| compound | system | theory | remark | average tail tilt angle from the surface normal [°] |
|---|---|---|---|---|
| Cu(110) (clean surface) | ordered monolayer of the carboxylic acid C5H10O2 (R-COOH → RCOO* + ½ H2, R = butyl), surface density 4.46 molecules per nm², 2 in each cell | rev-vdW-DF2 | this kind of calculation missed its lab check; such tilts were far too large | 43 |
| uncovered β-Ga2O3 (010) surface | ordered monolayer of the thiol C12H26S (R-SH → RS* + H*, R = dodecyl, H* on a surface anion), surface density 2.91 molecules per nm², 2 in each cell | rev-vdW-DF2 | this kind of calculation missed its lab check; such tilts were far too large | 58.5 |
| hydroxylated rutile SnO2(110), with 4.7 terminal OH and 4.7 bridging OH per nm² | ordered monolayer of the silanetriol C10H7F17O3Si (O-H* + R-Si(OH)3 → O-Si(OH)2R* + H2O, R = 1H,1H,2H,2H-perfluorodecyl), 3.11 molecules per nm², 2 per cell | rev-vdW-DF2 | this kind of calculation missed its lab check; sensitive to the slab's thickness; such tilts were far too large; the silanes aren't cross-linked | 37.5 |
| uncovered (110) surface of TiO2 with the rutile structure | ordered monolayer of the sulfonic acid C18H38O3S (R-SO3H → RSO3* + H*, R = octadecyl, H* on a surface anion), surface density 3.49 molecules per nm², 2 in each cell | rev-vdW-DF2 | this kind of calculation missed its lab check; sensitive to the slab's thickness; such tilts were far too large | 50 |
| α-Al2O3(1-102) (hydroxylated, terminal OH 4.1/nm², bridging OH 4.1/nm²) | ordered monolayer of the aminosilane C22H49NSi (O-H* + R-SiMe2(NMe2) → O-SiMe2R* + HNMe2, R = octadecyl), surface density 2.74 molecules per nm², 2 in each cell | rev-vdW-DF2 | this kind of calculation missed its lab check; such tilts were far too large | 59 |
| pristine (10-10) surface of wurtzite ZnO | ordered monolayer of the thiol C11H24OS (R-SH → RS* + H*, R = 11-hydroxyundecyl, H* on a surface anion), surface density 3.98 molecules per nm², 2 in each cell | rev-vdW-DF2 | this kind of calculation missed its lab check; such tilts were far too large | 47 |
| bare CoSi2(111), ending in a Si-Co-Si trilayer | ordered monolayer of the phosphonic acid C6H7O3P (R-PO(OH)2 → RPO3H* + ½ H2, R = phenyl), surface density 3.28 molecules per nm², 2 in each cell | rev-vdW-DF2 | this kind of calculation missed its lab check; such tilts were far too large; a proton has passed between the heads, so the equation gives their average form | 41 |